DFT results

[r2SCAN meta-GGA] V5S4 in I4/m: real dielectric function ε1(633 nm) = 2.8, imaginary part of the dielectric function at 633 nm = 19
[r²SCAN+rVV10] Ag4Te3Se2 in C2/m: real dielectric function ε1(633 nm) = 4.6, imaginary part of the dielectric function at 633 nm = 14
[r2SCAN meta-GGA] Ga3La2PdZn4 in P-4m2: real dielectric function ε1(633 nm) = -4.5, imaginary part of the dielectric function at 633 nm = 22
[r2SCAN meta-GGA] MgNbIrCu in F-43m: real dielectric function ε1(633 nm) = -0.76, imaginary part of the dielectric function at 633 nm = 32
[r2SCAN meta-GGA] F2NiSn2Te2 in P-4m2: real dielectric function ε1(633 nm) = 8.8, imaginary part of the dielectric function at 633 nm = 11
[r2SCAN meta-GGA] BaAg4Al4 in P42/nmc: real dielectric function ε1(633 nm) = -4.4, imaginary part of the dielectric function at 633 nm = 24
[r2SCAN meta-GGA] AlCoFeSi in F-43m: real dielectric function ε1(633 nm) = 5.9, imaginary part of the dielectric function at 633 nm = 19
[r2SCAN meta-GGA] Rh2WZn2 in Cmmm: real dielectric function ε1(633 nm) = -4.6, imaginary part of the dielectric function at 633 nm = 33
[r²SCAN+rVV10] Bi3La4O2Sr2 in I4/mmm: real dielectric function ε1(633 nm) = 8.0, imaginary part of the dielectric function at 633 nm = 4.1
[r²SCAN+rVV10] AgBi2Ca in P4/nmm: real dielectric function ε1(633 nm) = -7.0, imaginary part of the dielectric function at 633 nm = 5.8
[r2SCAN meta-GGA] SrMg2Au2In in P-3m1: real dielectric function ε1(633 nm) = -3.2, imaginary part of the dielectric function at 633 nm = 20
[r²SCAN+rVV10] BaCaAu4Bi2 in R-3m: real dielectric function ε1(633 nm) = -8.6, imaginary part of the dielectric function at 633 nm = 15
[r2SCAN meta-GGA] Cu2MnPt in P4/mmm: real dielectric function ε1(633 nm) = -7.3, imaginary part of the dielectric function at 633 nm = 33
[r2SCAN meta-GGA] CoMn5S8 in F-43m: real dielectric function ε1(633 nm) = 7.8, imaginary part of the dielectric function at 633 nm = 8.2
[r2SCAN meta-GGA] Ag3AuCa4 in P4/mmm: real dielectric function ε1(633 nm) = -8.6, imaginary part of the dielectric function at 633 nm = 8.5
[r²SCAN+rVV10] Ag3ZrBr2Cl6 in C2/m: real dielectric function ε1(633 nm) = 3.6, imaginary part of the dielectric function at 633 nm = 0.38
[r²SCAN+rVV10] BiBr12La7 in R-3m: real dielectric function ε1(633 nm) = 2.8, imaginary part of the dielectric function at 633 nm = 2.6
[r2SCAN meta-GGA] B12KY in Fm-3m: real dielectric function ε1(633 nm) = 12, imaginary part of the dielectric function at 633 nm = 0.71
[r2SCAN meta-GGA] Nb4RhPt3 in C2/m: real dielectric function ε1(633 nm) = -6.4, imaginary part of the dielectric function at 633 nm = 36
[r2SCAN meta-GGA] Rh2SnSb in Pmc21: real dielectric function ε1(633 nm) = 5.0, imaginary part of the dielectric function at 633 nm = 23
[r2SCAN meta-GGA] CInMn3 in Pm-3m: real dielectric function ε1(633 nm) = 1.6, imaginary part of the dielectric function at 633 nm = 19
[r2SCAN meta-GGA] Zr2Al3 in Fdd2: real dielectric function ε1(633 nm) = 3.1, imaginary part of the dielectric function at 633 nm = 21
[r2SCAN meta-GGA] CuGaY in C2/m: real dielectric function ε1(633 nm) = -5.2, imaginary part of the dielectric function at 633 nm = 14
[r2SCAN meta-GGA] NbPd4Au3 in I4/mmm: real dielectric function ε1(633 nm) = -2.9, imaginary part of the dielectric function at 633 nm = 46